Simulation summary

r²SCAN gives interstitial hydrogen in amorphous Ga2O3 (Fermi level at the conduction band minimum, against ½H2) (remark: a learned potential made the glass; the activation energy is too high, to judge by measurements) a standard deviation among samples of the sum E_f(most stable site) + long-range E_m, charge +1 of 0.12 eV.
HSE gives H_i defect in amorphous In-Ga oxide, cation ratio In:Ga = 1:2 (Fermi level at the conduction band minimum, against ½H2) (remark: a learned potential made the glass; the activation energy is too high, to judge by measurements) a standard deviation among samples of the sum E_f(most stable site) + long-range E_m, charge +1 of 0.08 eV.
HISS gives interstitial H in amorphous In-Sn oxide (In:Sn = 9:1) (Fermi level at the conduction band minimum, against ½H2) (remark: a learned potential made the glass; the activation energy is too high, to judge by measurements on In-Ga-Zn oxides) a standard deviation among samples of the sum E_f(most stable site) + long-range E_m, charge +1 of 0.12 eV.